Within r2SCAN+rVV10, the band of the Si-O stretch of O bonded to Mo and Si (mixed with the Mo-O stretch of O bonded to Mo and Si; motion of the slab's own bonds; one mode per cell) at the reacting site after the step O-H* + MoOCl4 → O-MoOCl3* + HCl on α-cristobalite SiO₂(101) slab bearing 4.9 single silanols (≡Si-OH) per square nanometer of surface (1.6 nm² cell) (remark: the product may have lower forms) is found to have a bond length averaged over the stretching bonds of 1.656 Å, a longitudinal interatomic force constant (Cartesian IFC) of the bond of 16.0 eV/Å² and a share of the assigned vibration in the band of 28 %.
Within rev-vdW-DF2, the band of the As-H stretch of AsH2 bonded to Ge (the higher in wavenumber of 2 such; one mode per cell) at the reacting site after the step AsH3(g) → AsH2* + H* (at neighbouring atoms of two dimers in one row (bare Ge and bare Ge)) on clean Si(001)-(2×1) surface (2.4 nm² cell) (remark: the product may have lower forms) is found to have a bond length averaged over the stretching bonds of 1.539 Å.